- fluorinated (10-10) facet of wurtzite-phase ZnO carrying 11.9 F per square nanometre, ligand transfer F* + SiHCl(CH3)2 → Cl* + SiHF(CH3)2, which hands Cl to a top Zn atom (originally bonded to 4 F and 1 O), 1.34 nm² cell: r2SCAN+rVV10 (remark: the surface is metastable, as it has a lower form) chlorine-zinc distance in the transition-state geometry, for the bond that forms 2.35 Å, silicon-fluorine distance in the transition-state geometry, for the bond that forms 1.91 Å, Si-Cl separation at the saddle point (bond broken in the reaction) 2.47 Å, r‡(F-Zn), shorter of two cleaved bonds 2.06 Å, F-Zn interatomic distance at the saddle point, longer of two bonds the reaction breaks 2.18 Å, ν_imag of the transition state (lower bound) 146 cm^-1
- (110)-oriented ZnF2 surface, ligand transfer F* + SiCl4 → Cl* + SiFCl3, which hands Cl to a top Zn atom (originally bonded to 5 F), 1.65 nm² cell: r2SCAN+rVV10 chlorine-zinc distance in the transition-state geometry, for the bond that forms 2.46 Å, silicon-fluorine distance in the transition-state geometry, for the bond that forms 2.07 Å, Si-Cl separation at the saddle point (bond broken in the reaction) 2.17 Å, ν_imag of the transition state (lower bound) 107 cm^-1